formula & space group & case & method & remark & a_iso(¹⁴N) [MHz] & b(¹⁴N) in A∥ = a + 2b [MHz] & ¹⁴N nuclear quadrupole coupling constant [MHz] & integrated spin magnetization in the atom's Voronoi volume [electrons] \\
\hline
β-silicon nitride & P63/m, #176 & As_N defect, charge -1, spin 1/2, on the N site with 3 Si at a mean 1.74 Å, about C1 symmetry, nucleus: N with 3 Si at 1.70 to 1.77 Å, 1.77 Å from the atom with the most spin & PBEsol on HSE06 geometries & this charge is never the stable one & 49.6 & 1.60 & -2.22 & 0.055 \\
hexagonal gallium nitride & - & Ti_i defect, charge +1, spin 3/2, about C3v symmetry, nucleus: N with 4 Ga at 1.96 to 2.03 Å and 1 Ti at 2.38 Å, 2.38 Å from the atom with the most spin, mean of 3 alike & PBEsol on HSE06 geometries & the ground state is unsure & 5.95 & 0.49 & 0.48 & 0.053 \\